## Mg3FeAl9Si5 in P-62m
r²SCAN results
CIE L*: 81
color coordinate a*: -2
CIE 1976 b* coordinate: -4
metric chroma C*<sub>ab</sub>: 5

## sodium palladium iridium oxide (Na<sub>3</sub>Pd<sub>3</sub>IrO<sub>8</sub>) in C2/m, monoclinic
r²SCAN results
E<sub>hull</sub>: 64 meV per atom
cohesive energy per atom: 4.04 eV/atom
crystal density: 6.14 g/cm3
energy of formation including the spin-orbit interaction: -1.023 eV/atom